Simulation summary

| Compound | System | Theory | Remark | Energy of the transition state relative to the gas-phase reactant [eV] |
|---|---|---|---|---|
| CH<sub>3</sub>CH(CH<sub>3</sub>)OH(ads) → CH<sub>3</sub>C(CH<sub>3</sub>)OH(ads) + H(ads) on Mo(110) at a CH<sub>2</sub>CHCHCH<sub>2</sub> precoverage of 1.8 nm⁻² | surface cell area 1.12 nm² | optB88-vdW//rev-vdW-DF2 | the same calculation in rev-vdW-DF2 missed its lab check on clean surfaces' barriers; the layer has a lower arrangement that the search missed; any barrier to entering the layer is left out | 0.10 |